First-principles data

vdW-DF-cx gives ordered Sr0.5Ca0.5S [R-3m] an average electron effective mass of 0.40 m_e. HSE06 gives Co4S3OCl4 [P3m1] (remark: doubtful) an average electron effective mass of 1.19 m_e. TASK predicts that YAlO3 [P21/m] has an average electron effective mass of 0.56 m_e. TASK predicts that SrCaZnS3 [C2/c] has an average electron effective mass of 0.45 m_e.